Formula  Space group  Functional  Result
Au₈TaW  Cmmm  HSE03  volume 17.2 Å³/atom
CdSe₂Te₂Zn₃  Pm  r2SCAN  hole mass (harmonic mean over directions) 0.244 m_e